Simulation summary

1. ordered SnS0.2Te0.8 [R-3m, #166], +2% biaxial (10-10) strain at constant perpendicular cell length: GAM computed smallest direct gap 0.373 eV
2. Al4ZrGeS10 [Amm2, #38], (100) biaxial strain, ε = +1%: LDA computed smallest direct gap 0.750 eV
3. cubic potassium hexafluoroaluminate, (001) biaxial strain, ε = +1%: evGW@r2SCAN computed smallest direct gap 11.77 eV
4. CsHI2 [I4/mcm], -0.5% uniaxial strain along [100]: RS-DDH computed smallest direct gap 5.973 eV
5. BiSbTe3, atomically thin sheet: LDA computed smallest direct gap 1.018 eV
6. Na4Li4HfSnO8 [P-1]: HSE06 computed smallest direct gap 4.230 eV
7. C16H11ClO [P1, #1], uniaxial strain ∥ [010]: +0.75%: LDA computed smallest direct gap 2.145 eV
8. Sc2In2P3F3 [C2, #5], uniaxial strain ∥ [010]: +3%: sX-LDA computed smallest direct gap 1.045 eV
9. rocksalt zinc sulfide [Fm-3m, #225]: sX-LDA computed smallest direct gap 3.158 eV; vs measured: ZnS (sphalerite, F-43m): band gap 3.8 eV (p-type)
10. BaSb [P-62m]: HSE06 computed smallest direct gap 1.158 eV
11. As3SbSTe5 [R3m, #160]: rev-vdW-DF2 (remark: doubtful: the gap is so narrow that the bands may be crossed or inverted) computed smallest direct gap 0.057 eV
12. Si3C4 [C2/m], +1.5% shear strain between [100] and [010]: GLLB-SC computed smallest direct gap 2.043 eV
13. ordered BaSe0.8Te0.2 [I4/m, #87]: sX-LDA computed smallest direct gap 2.338 eV
14. Ba2Lu2O5 [P4/mmm, #123]: HISS+SOC computed smallest direct gap 4.083 eV, shear modulus (Hill average) 28.52 GPa, Young's modulus (Hill average) 78.72 GPa, elastic constant C11 159.8 GPa, elastic constant C12 154.8 GPa, elastic constant C13 62.12 GPa
15. HfRe2S3Se2Te [Cm], -2.4% biaxial strain in the (001) plane: HSE06 computed smallest direct gap 1.524 eV
16. Mg2Hg2SSe3 [R3m, #160], uniaxial strain ∥ [1-100]: -1.5%: HSE06 computed smallest direct gap 0.899 eV, energy relative to the unstrained cell 0.700 meV/atom, uniaxial stress, positive in tension -0.712 GPa